## Hg3ZnS2Te2 (Amm2)
r2SCAN meta-GGA results
maximum zone-centre vibrational frequency of the computational cell: 243.7 1/cm

## diamond-structure Pb
PET-MAD-S 1.6 (machine-learned potential) results
maximum zone-centre vibrational frequency of the computational cell: 119.1 1/cm